DFT results

[r2SCAN+rVV10] titanium vanadium tin silicide Ti4VSn2Si (space group No. 140): maximum magnetic moment on an individual atom = 1.39 μ_B, volume magnetization μ_0M = 0.00 T, absolute spin polarisation at the Fermi level = 0.00 %, energy change from FM to the most stable non-FM ordering = -95 meV per magnetic atom
[r²SCAN] Mg7RuBe8Si16P32 (space group No. 1): volume per atom = 19 Å3/atom